Relaxed structures from a DFT study of Sn on Ga's site near the interface of amorphous SiO2 on amorphous InGaZnO4 (model 2)

They can include metastable forms and reference structures, such as a clean host or a free molecule. Learned potentials proposed many of the starting structures, and made any amorphous part.

A periodic cell (Ga39In40O300Si70SnZn40, charge +1), relaxed in HSE06:
490
Lattice="11 11 0 -11 11 0 0 0 26.7144" pbc="T T T"
O 4.741 14.169 0
In -2.647 16.695 0.047
In -2.633 5.711 0.065
O -7.469 9.076 0.085
In -0.002 9.052 0.072
O 3.537 9.063 0.14
O -4.036 12.418 0.119
In 0.012 20.041 0.058
Zn -1.982 12.154 0.204
Zn 9.024 12.158 0.206
O 6.962 12.428 0.179
O -3.776 14.907 0.537
Zn -0.268 3.514 0.605
O -3.781 3.927 0.572
Zn -0.279 14.512 0.621
O -4.28 6.879 0.732
O 6.726 6.872 0.735
O -4.184 9.441 0.914
O 6.837 9.442 0.904
Zn -5.118 11.104 0.888
Zn 5.886 11.096 0.94
O -1.251 10.562 0.993
O 9.766 10.56 0.972
Ga -8.44 10.536 1.072
Ga 2.55 10.535 1.109
Zn 2.687 7.582 1.234
Zn 2.709 18.585 1.21
O -1.218 7.866 1.341
O -1.197 18.865 1.345
Zn 2.359 2.582 1.709
O 3.987 6.272 1.724
O 3.999 17.282 1.733
O -1.472 2.409 1.755
O 1.471 9.184 1.821
O -6.748 11.014 1.775
O 4.239 11.025 1.803
O -1.489 13.4 1.755
Zn 2.341 13.579 1.755
O 1.498 20.183 1.8
O 1.009 4.085 2.018
O 0.991 15.084 2.037
O -1.92 5.346 2.068
O -9.341 11.864 2.13
O -1.935 16.337 2.062
O 1.646 11.86 2.172
Zn -0.259 6.562 2.328
In -2.485 9.248 2.266
In 8.532 9.24 2.253
Zn -0.259 17.542 2.329
Zn -0.417 0.75 2.408
Zn -0.431 11.759 2.431
In -3.076 3.44 2.599
In -5.23 6.665 2.604
In 5.757 6.661 2.592
In -3.083 14.439 2.588
O 1.52 17.842 2.941
O 1.513 6.847 2.966
O -7.499 14.339 3.005
O 3.495 14.351 3.031
In 2.865 5.272 3.193
In 2.879 16.288 3.21
O 7.486 7.647 3.442
Ga -6.406 10.263 3.449
O -4.367 13.03 3.391
O 6.627 13.043 3.405
O -3.508 7.654 3.462
Ga 4.566 10.274 3.48
O 8.941 10.822 3.523
Ga 1.655 8.607 3.642
O -2.052 10.817 3.552
O -4.226 16.082 3.646
Ga 1.672 19.595 3.62
O -4.207 5.093 3.669
O -7.432 8.763 3.735
O 3.547 8.765 3.744
In 0.103 3.61 3.809
Ga -2.472 6.003 3.81
O -4.616 10.196 3.788
O 6.363 10.206 3.779
In 0.097 14.636 3.841
Ga -2.484 16.996 3.802
Zn -6.169 13.397 4
Zn 4.829 13.418 4.035
O 0.185 1.637 4.208
Zn -9.056 11.811 4.22
O 0.161 12.657 4.23
Zn 1.928 11.848 4.277
O -1.815 4.071 4.375
O 4.447 6.258 4.444
O -0.905 6.734 4.425
Ga -3.613 11.678 4.421
Ga 7.383 11.674 4.414
O -1.834 15.069 4.393
O -0.906 17.704 4.418
O -7.106 11.62 4.479
O 3.882 11.636 4.517
O 4.482 17.274 4.452
O 0.947 10.012 4.641
O 0.953 21.007 4.601
O 1.563 4.651 5.074
Zn -4.08 8.693 5.134
Zn 6.904 8.69 5.1
Zn -0.891 11.119 5.146
Zn 10.11 11.104 5.117
O 1.555 15.683 5.094
Ga -5.241 16.15 5.323
Ga 5.783 16.17 5.353
Ga -7.258 7.729 5.472
Ga 3.733 7.708 5.478
O 1.816 18.786 5.549
O 1.812 7.786 5.589
O 8.65 12.35 5.631
O -6.394 14.645 5.591
O 4.611 14.677 5.615
O -2.363 12.354 5.66
O -5.942 9.014 5.993
O 5.038 9.007 5.972
Ga 2.795 3.591 6.068
In 0.278 6.356 6.102
O 6.653 6.747 6.125
O -2.658 9.561 6.145
O 8.325 9.57 6.089
Ga 2.8 14.655 6.111
In 0.266 17.36 6.117
O -4.306 6.762 6.194
O -8.613 12.785 6.229
O 2.331 12.864 6.225
O -4.819 11.962 6.256
O 6.2 11.978 6.255
In -1.968 3.259 6.368
O -3.918 4.262 6.439
In -1.978 14.266 6.403
O -3.944 15.247 6.422
Ga 1.125 20.482 6.446
Ga 1.129 9.509 6.487
In -6.669 11.052 6.492
In 4.363 11.059 6.511
O 0.013 10.997 6.925
O 0.014 21.965 6.895
O -1.403 5.333 7.09
O 3.998 6.676 7.095
O -1.445 16.348 7.13
O 3.972 17.72 7.075
Ga 0.907 1.487 7.343
O -0.093 3.018 7.294
O -8.279 9.887 7.268
O 2.727 9.931 7.277
Zn -3.127 11.397 7.289
Zn 7.894 11.41 7.271
Zn -4.851 13.696 7.253
Zn 6.173 13.709 7.279
Ga -3.255 16.829 7.31
Ga -3.208 5.82 7.361
Ga 0.889 12.539 7.371
O -0.144 14.053 7.418
O -0.11 19.325 7.427
Zn -5.426 7.759 7.521
Zn 5.58 7.783 7.497
O -0.063 8.369 7.542
Ga -1.879 8.875 7.611
Ga -1.918 19.848 7.553
O 2.813 4.054 7.836
O 2.838 15.135 7.874
O -2.982 13.3 8.128
O 8.067 13.314 8.108
O 1.103 6.135 8.213
O 1.085 17.127 8.198
Ga 2.964 5.852 8.323
Ga 2.979 16.948 8.379
O -2.808 18.445 8.361
Zn 0.044 4.481 8.541
O -2.636 7.415 8.45
O -6.543 11.59 8.597
O 4.435 11.687 8.577
Zn -0.032 15.555 8.665
O -2.582 10.147 8.81
O 8.431 10.148 8.757
Zn -7.627 13.427 8.815
Zn 3.358 13.533 8.846
O 5.439 8.84 9.024
O -9.323 12.456 9.018
O 1.67 12.483 9.039
O -5.618 14.037 9.021
O 5.464 14.088 9.037
O -3.879 16.329 9.05
O -3.845 5.363 9.099
O -5.52 8.738 9.102
In -7.424 9.69 9.166
In 3.556 9.814 9.183
Ga 0.661 18.829 9.231
Ga 0.709 7.843 9.307
O 2.632 7.848 9.592
O 2.586 18.77 9.617
Ga -2.389 2.74 9.785
Ga -2.405 13.705 9.797
Ga -2.305 17.198 9.82
O 3.958 5.518 9.919
Ga -2.284 6.19 9.881
Ga -5.348 15.64 9.874
Ga 5.647 15.676 9.937
O 4.124 16.733 9.863
Zn -1.101 10.59 10.046
Zn 9.903 10.617 9.979
O 0.546 20.586 10.006
O -1.014 1.568 10.071
O -1.492 4.438 10.056
O -1.039 12.53 10.107
O -1.565 15.406 10.145
In 7.114 8.973 10.193
O 0.538 9.557 10.163
O -0.71 18.117 10.215
In -3.858 8.967 10.277
Ga 0.713 2.073 10.428
O -0.517 6.951 10.448
In -5.685 12.288 10.428
In 5.256 12.383 10.446
Ga 0.68 13.07 10.436
O 1.149 3.924 10.504
O 3.695 13.724 10.821
O 1.02 14.879 10.784
O -7.324 13.514 10.929
Ga 3.603 7.247 11.113
O -7.483 10.584 11.05
O 3.523 10.728 11.064
O -3.625 13.12 11.106
O 7.398 13.174 11.099
O -3.166 18.13 11.173
Ga 3.659 18.102 11.167
O -3.033 7.141 11.292
O -4.852 10.578 11.336
O 6.155 10.64 11.261
Zn -0.066 5.169 11.428
O -2.199 9.734 11.53
O 8.763 9.769 11.473
Sn 2.953 4.181 11.557
Ga 2.712 14.985 11.621
O 5.27 7.846 11.704
In -9.421 10.133 11.727
O -5.223 15.695 11.717
In 1.603 10.261 11.849
O 5.976 15.754 11.761
O 0.827 1.089 11.939
O -5.701 7.808 11.883
O 0.834 12.185 12.003
Zn -0.446 15.638 11.972
O 2.692 6.015 12.122
In 7.719 11.435 12.349
O 2.93 16.74 12.263
In -1.393 18.946 12.256
In -1.334 7.947 12.444
O -8.279 8.362 12.375
O 2.773 8.553 12.396
In -3.299 11.42 12.424
In 4.601 9.661 12.572
In -6.49 9.628 12.661
Zn 6.884 14.349 12.708
Zn -4.195 14.381 12.709
In -4.335 6.399 12.821
O -0.237 17.324 12.807
In -4.393 17.405 12.751
O -0.049 6.152 13.069
O 1.989 3.636 13.175
Zn 1.434 18.082 13.177
Zn 1.638 7.264 13.324
O 0.226 20.12 13.254
O 0.268 8.999 13.419
O -4.882 12.737 13.369
O 6.107 12.757 13.412
O 2.608 14.445 13.378
O -0.617 14.353 13.583
O -2.921 15.561 13.562
O -2.96 4.557 13.718
In 1.091 1.811 13.837
O -8.897 10.819 13.85
O -2.894 18.591 13.774
In 1.094 13.029 13.873
O -0.639 3.249 13.994
O -2.809 7.426 13.963
O 1.929 10.928 13.954
O 8.736 11.712 14.013
O 5.37 10.454 14.224
O -2.686 10.765 14.17
O -5.847 10.556 14.308
In 3.389 16.077 14.303
O -5.791 6.209 14.43
O 5.437 6.24 14.368
Si 0.932 20.918 14.495
In 0.871 4.776 14.592
Si -1.82 14.887 14.573
Si 0.867 9.947 14.653
Si 5.482 11.979 14.701
Si -5.638 12.099 14.674
Si -1.924 3.875 14.756
O -7.068 12.862 14.943
O -0.037 0.085 15.106
O 2.084 17.504 15.064
O 1.805 6.545 15.22
O -0.286 10.918 15.238
O 4.065 12.634 15.151
Si 9.334 10.937 15.259
O -2.538 13.615 15.298
Si -2.931 19.054 15.327
O 8.952 9.397 15.35
Si -2.947 7.802 15.542
O 3.913 8.084 15.496
Si -1.846 10.529 15.484
O 1.57 2.958 15.571
Si 5.28 7.2 15.623
O -7.085 8.258 15.566
Si -5.824 7.264 15.7
O 1.618 13.606 15.729
O 1.352 19.934 15.683
O -2.788 2.984 15.773
O -1.049 4.897 15.834
O -4.512 8.168 15.753
O 6.53 8.226 15.78
O 1.481 9.043 15.824
O -1.245 15.804 15.798
O -1.903 8.961 15.895
O 6.412 12.098 16.028
O -4.745 12.384 16.007
Si -7.89 13.718 16.041
Si 2.422 18.785 16.013
Si 2.444 7.773 16.094
O 3.825 4.149 16.231
Si 3.132 13.467 16.151
O 3.886 15.016 16.205
O -2.225 18.089 16.387
Si -3.237 12.742 16.477
O -2.708 6.623 16.613
O -2.391 11.391 16.714
O 8.945 11.63 16.652
Si 7.754 12.707 16.658
O -6.078 6.316 16.98
O 5.153 6.314 16.977
Si -1.67 16.747 17.053
Si -1.629 5.607 17.226
Si 4.627 4.871 17.432
O -8.039 12.9 17.413
Si 4.702 15.791 17.439
O 2.418 18.532 17.585
O 2.569 7.561 17.674
O 3.148 12.921 17.652
O 6.129 15.146 17.692
O -3.134 13.451 17.914
O -5.162 14.951 17.91
O -2.804 16.056 17.96
O -0.496 6.325 18.114
O -0.501 17.164 18.102
O -2.34 4.551 18.189
O 7.585 13.14 18.2
O 0.661 0.813 18.361
O 0.743 11.788 18.424
Si -3.682 14.833 18.517
Si -3.625 3.678 18.614
O 3.619 4.971 18.677
Si -9.025 12.763 18.669
Si 2.014 12.777 18.788
O 3.817 15.695 18.756
O 1.43 3.186 19.211
Si 2.587 7.958 19.238
O 1.398 14.197 19.244
Si 2.503 18.897 19.155
O -1.133 20.778 19.243
O -1.102 9.775 19.279
O -8.073 9.425 19.424
O 2.996 9.496 19.483
Si 10.819 11.077 19.546
Si -0.136 11.062 19.59
Si -0.142 6.593 19.699
Si -0.211 17.524 19.664
O 1.12 7.578 19.776
O -8.075 12.053 19.771
O 1.081 18.482 19.765
O 3.617 18.019 19.897
O 2.897 12.115 19.973
O 3.62 7.101 20.118
O -3.686 14.814 20.127
Si 3.791 5.506 20.19
O 7.14 14.834 20.178
Si 3.779 16.456 20.195
O -1.127 1.142 20.335
O 0.142 5.154 20.401
Si -8.44 10.633 20.443
O -1.082 12.139 20.361
O -1.357 18.426 20.39
O -1.308 7.434 20.457
Si 2.572 10.645 20.546
O 0.041 16.118 20.451
Si 1.272 3.996 20.607
Si -1.696 9.001 20.618
O -10.036 10.598 20.599
Si 1.204 15.001 20.636
Si -1.723 19.992 20.579
O 0.975 10.553 20.664
O 5.244 5.265 20.776
O 2.644 4.745 21.033
O -3.286 9.064 20.963
O 7.694 9.065 20.959
O 2.567 15.794 21.012
O 5.157 16.345 20.969
Si -4.528 15.426 21.366
Si 6.401 15.472 21.461
O 0.967 2.878 21.739
O -1.172 9.99 21.848
O 9.829 9.979 21.805
Si -1.601 11.6 21.806
Si 9.391 11.587 21.788
O 0.961 13.883 21.78
O -7.768 10.568 21.88
O -3.218 11.546 21.915
O 7.776 11.535 21.929
O 3.218 10.535 21.989
Si -3.744 10.019 22.222
Si 7.253 10.006 22.233
O -5.157 14.227 22.244
O -3.634 16.425 22.231
O -3.632 5.455 22.254
O -5.335 9.891 22.284
O 5.664 9.878 22.334
O 5.823 14.249 22.324
O -0.945 1.516 22.921
Si -6.596 10.614 22.967
Si 4.418 10.606 23.037
O -0.953 12.522 22.954
Si 0.471 2.278 23.147
Si 0.466 13.276 23.185
O -1.363 5.002 23.398
O -2.182 7.404 23.371
O -6.131 12.088 23.416
O -1.367 15.977 23.407
O -2.189 18.375 23.356
Si -2.727 5.879 23.516
O 4.895 12.083 23.462
Si -2.738 16.85 23.497
Si -5.704 13.622 23.611
O -3.158 9.722 23.713
O 7.865 9.703 23.712
Si 5.289 13.617 23.68
O -9.609 12.237 24.004
O 1.39 12.232 24.035
O 0.483 3.491 24.198
O 3.931 14.345 24.23
O -7.053 14.365 24.176
O 0.486 14.485 24.238
O 0.949 6.012 24.299
O -7.129 9.85 24.274
O 0.948 17.003 24.298
Si -2.126 8.662 24.387
O 3.892 9.883 24.366
Si -2.116 19.628 24.378
Si -0.212 4.899 24.495
Si -0.216 15.895 24.506
O -4.553 13.819 24.745
O 3.235 7.335 24.821
O 6.443 13.825 24.805
O 3.247 18.313 24.801
O -0.681 20.126 24.842
O -3.446 5.62 24.907
O -0.696 9.17 24.856
O -3.463 16.601 24.888
Si -6.986 8.647 25.327
Si 2.066 6.377 25.407
Si 4.016 8.647 25.378
Si 2.069 17.372 25.4
O -5.401 8.336 25.451
O 5.598 8.317 25.47
Si 1.207 1.285 25.629
Si 3.462 3.527 25.703
Si 1.205 12.28 25.659
O -2.826 8.161 25.792
Si 3.451 14.523 25.754
O -2.819 19.133 25.787
O 2.767 4.963 25.924
O 2.758 15.964 25.949
O -0.773 4.904 26.037
O -0.775 15.91 26.049
O -0.21 1.845 26.169
O 2.374 2.378 26.239
O -9.461 10.831 26.243
O -0.215 12.838 26.19
O 1.537 10.826 26.275
O 2.364 13.374 26.283
Si -4.648 13.879 26.362
Si 6.343 13.885 26.42
Si -4.246 8.224 26.543
Si 6.766 8.216 26.545
O 1.32 7.152 26.61
O 1.332 18.163 26.596
O -6.249 14.162 26.661
